Calculated properties

Pca2₁ Hf<sub>0.25</sub>Zr<sub>0.75</sub>O<sub>2</sub> with 6.25% Ti on the cation sites, stress-free, one quasi-random Zr23Hf7Ti2O64 cell
functional: r2SCAN+rVV10
Z*(Ti), mean: 5.27 e
Z*(Zr), mean: 5.38 e
Z*(Hf), mean: 5.29 e
Z*(O), mean: -2.68 e